{"formula": "amorphous 1:3:2 indium-gallium-zinc oxide", "case": "Ga atom (neighbours O at 1.80, 1.85, 1.85 and 1.88 Å; nearest metal In at 3.03 Å; 2.51 Å from the defect) at interstitial H (charge 0; as H on metal; nearest metals Zn at 1.6 Å, Ga at 2.5 Å, Zn at 2.8 Å, Ga at 3.0 Å and In at 3.2 Å)", "xc": "DFT (r2SCAN)", "remark": "a learned potential made the glass; the structure isn't a minimum in HSE06; this method's Ga and In couplings were 30 to 70% too small in two measured radicals; the isotropic part lacks core polarization; this form is never the stable one in HSE06", "isotropic hyperfine parameter for ⁶⁹Ga [MHz]": -20.2, "smallest-magnitude ⁶⁹Ga A-tensor principal value [MHz]": -19.6, "principal value of A(⁶⁹Ga) with the second-largest magnitude [MHz]": -20.4, "principal ⁶⁹Ga hyperfine coupling constant of largest magnitude [MHz]": -20.6}